First-principles data

- TaAu5 (space group P-62m): EAM (force field) Hill shear modulus 20.63 GPa, Hill Young's modulus EH 59.17 GPa, C11 179.3 GPa, C12 149.0 GPa, C13 118.4 GPa, C33 222.8 GPa